DFT results

Formula & Symmetry & Case & experiment & Method & Remark & Result \\
\hline
SrMgAu5 & I-4m2 & - & - & HSE & - & average DOS within approximately ±0.4 eV of the Fermi level 0.285 states/eV per atom \\
TaMo3Ge4Si4 & Pm & - & - & vdW-DF-cx & - & average DOS within approximately ±0.4 eV of the Fermi level 0.222 states/eV per atom \\
MnCo3B2 & Fmm2 & - & - & r²SCAN & - & average DOS within approximately ±0.4 eV of the Fermi level 0.555 states/eV per atom; spin polarisation in the vicinity of the Fermi level -21.69 %; maximum spin magnetic moment on a single atom 2.916 μB \\
orthorhombic bismuth ferrite & - & - & BiFeO3 (R3c): ordered moment 3.8 μB (for Fe, approximate) & GGA-PBEsol & not the ground state & average DOS within approximately ±0.4 eV of the Fermi level 0.624 states/eV per atom; spin polarisation in the vicinity of the Fermi level -56.00 %; maximum spin magnetic moment on a single atom 2.850 μB \\
C54-titanium disilicide & - & iridium replacing silicon, 1 in 24 & - & rev-vdW-DF2 & - & average DOS within approximately ±0.4 eV of the Fermi level 0.438 states/eV per atom \\
Cu3AsS4 & P-43m & - & - & LDA & - & average DOS within approximately ±0.4 eV of the Fermi level 0.397 states/eV per atom \\
Ni3Sb & Pm-3n & - & - & r2SCAN+SOC & - & average DOS within approximately ±0.4 eV of the Fermi level 1.093 states/eV per atom \\
Pd4In3Al & P4/mmm & neutral Pd-on-In antisite (next to 1 Al, 5 In and 8 Pd), 32-atom cell & - & N12 & - & average DOS within approximately ±0.4 eV of the Fermi level 0.362 states/eV per atom \\
Pt4S2Se3Te3 & P1 & neutral Te-on-Pt antisite (next to 2 S and 4 Te), 24-atom cell & - & rVV10 & - & average DOS within approximately ±0.4 eV of the Fermi level 0.340 states/eV per atom \\
Ca5Bi3 & P63/mcm & - & - & r2SCAN+SOC & - & average DOS within approximately ±0.4 eV of the Fermi level 0.279 states/eV per atom \\
silver arsenate & P-43n & nickel replacing arsenic, 1 in 4 & - & r2SCAN+rVV10 & - & average DOS within approximately ±0.4 eV of the Fermi level 0.332 states/eV per atom; spin polarisation in the vicinity of the Fermi level -37.34 %; total spin moment m_s of the cell 4.994 μB; maximum spin magnetic moment on a single atom 1.912 μB \\
La2PbGe2 & P4/mbm & - & - & revTPSS & - & average DOS within approximately ±0.4 eV of the Fermi level 0.446 states/eV per atom \\
CoNi2Cu4 & Immm & - & - & GGA-PBEsol & - & average DOS within approximately ±0.4 eV of the Fermi level 0.956 states/eV per atom; spin polarisation in the vicinity of the Fermi level -45.86 %; maximum spin magnetic moment on a single atom 1.655 μB \\
CrAu6In & P4/mmm & neutral chromium-on-indium antisite, 32-atom cell & - & r2SCAN+rVV10 & not the ground state & average DOS within approximately ±0.4 eV of the Fermi level 0.359 states/eV per atom; spin polarisation in the vicinity of the Fermi level 2.76 %; total spin moment m_s of the cell 21.62 μB; maximum spin magnetic moment on a single atom 4.037 μB \\
Hf4CuGa & P4/mcc & - & - & rev-vdW-DF2 & - & average DOS within approximately ±0.4 eV of the Fermi level 1.096 states/eV per atom \\
Mg3YRhNi7 & Cm & calcium replacing magnesium (next to 1 Mg, 9 Ni, 3 Rh and 3 Y), 1 in 9 & - & r²SCAN & - & average DOS within approximately ±0.4 eV of the Fermi level 0.881 states/eV per atom \\
Si2CGe & Cm & neutral Si vacancy (site 3 of 8), 48-atom cell & - & HSE & - & average DOS within approximately ±0.4 eV of the Fermi level 0.135 states/eV per atom \\
Sc2AuAl3 & R-3m & Pd substituting for Au, 1 in 8 & - & r²SCAN & - & average DOS within approximately ±0.4 eV of the Fermi level 0.656 states/eV per atom \\
V4CrCo & P4/mmm & - & - & HSE & - & average DOS within approximately ±0.4 eV of the Fermi level 0.635 states/eV per atom \\
LaYP2 & R-3m & neutral vacant lanthanum site, 28-atom cell & - & r2SCAN+D3(BJ) & - & average DOS within approximately ±0.4 eV of the Fermi level 0.420 states/eV per atom \\
TaV2W3 & P4/mmm & Re substituting for W (next to 8 V and 6 W), 1 in 12 & - & r2SCAN+D3(BJ)-ATM & - & average DOS within approximately ±0.4 eV of the Fermi level 0.727 states/eV per atom \\
Sc3O & P63/mcm & neutral vacant oxygen site, 24-atom cell & - & GGA-PBEsol & - & average DOS within approximately ±0.4 eV of the Fermi level 1.174 states/eV per atom \\
TiFeSi & Pnma & neutral iron-on-silicon antisite, 24-atom cell & - & r2SCAN+rVV10 & - & average DOS within approximately ±0.4 eV of the Fermi level 0.620 states/eV per atom \\
NbCuAl & I4mm & - & - & MN15-L & - & average DOS within approximately ±0.4 eV of the Fermi level 0.384 states/eV per atom \\